vulcanite (CuTe), 2D sheet, 1 layer
functional: PBE+D3(BJ)
remark: doubtful
density of states N(E) averaged over approximately E_F ± 0.2 eV: 0.322 states/eV per atom

ordered In0.5Ga0.5P (P3m1, #156), (11-20) face, 8.0 Å film
functional: PBEsol+D3(BJ)
theoretical energy band gap: 1.69 eV
observed: In0.5Ga0.5P (phase not stated): band gap 1.83 eV (p-type layer in tandem cell)

CSi3 (P-4m2, #115), neutral point defect Vac(C), 32-atom cell
functional: GGA-PBE
density of states N(E) averaged over approximately E_F ± 0.4 eV: 0.212 states/eV per atom

ordered Ge0.1875Si0.8125 (Pm, #6), neutral point defect Vac(Si) (site 10 of 13), 32-atom cell
functional: HSE06 hybrid DFT
remark: doubtful
total magnetic moment per cell: 0.500 μB
largest local magnetic moment (spin contribution): 0.073 μB

PtNiAl3 (P3m1), (11-20) surface, 8.3 Å film
functional: DFT-LDA
remark: doubtful: it includes the strain energy of another functional's geometry
surface energy: 1.77 J/m2

TiMo (Cmmm), (010) surface, 16.4 Å film
functional: GGA-PBE
density of states N(E) averaged over approximately E_F ± 0.2 eV: 1.198 states/eV per atom

MgZn2O3 (Cmc21), (110) surface, 9.7 Å film
functional: GGA-PBE
E_vac − E_CBM: 3.84 eV

Fe5PtNi4 (Pmmm), (110) surface, 8.4 Å film
functional: AM05
remark: doubtful: it includes the strain energy of another functional's geometry
surface energy: 2.55 J/m2

AgHF2 (R-3m), O substituting for F, 1 in 16
functional: GGA-PBE
a-axis length: 3.775 Å
unit-cell parameter c: 14.27 Å
mean separation between the doped site and its nearest neighbour (NN): 1.012 Å
relative change in volume per atom: -2.128 %

InP, (110) face, 8.2 Å film
functional: PBE+D3
E_vac − E_CBM: 3.80 eV
observed: electron affinity 4.38 eV (single crystal, (110) face, photoelectric threshold minus gap)

O4SiTi (I4_1md, #109), (110) face, 4.4 Å film
functional: GGA-PBE
ionization potential: 8.03 eV

BiMn, (10-10)-oriented film, about 11 Å thick, with As for the outermost Bi
functional: GGA-PBE
magnetization M: 1.79 Bohr magnetons per atom

WS2, V substituting for W in a sheet, 1 in 12
functional: GGA-PBE
work function Φ: 5.66 eV

Co2Rh (P-3m1, #164), (10-10) face, 4.5 Å film
functional: GGA-PBEsol
⟨d_NN⟩: 2.418 Å
z_max − z_min of the slab's atomic positions: 2.871 Å
shortest nearest-neighbor distance: 2.372 Å

MoReSe4 (Cm, #8), 2D sheet, 2 layers
functional: optB88-vdW
density of states N(E) averaged over approximately E_F ± 0.2 eV: 0.429 states/eV per atom

CGe3Si6Sn2 (P1, #1), point defect As(Ge) (next to 1 Ge, 1 Si and 2 Sn), 1 in 12
functional: GGA-PBEsol
substitution energy: -0.16 eV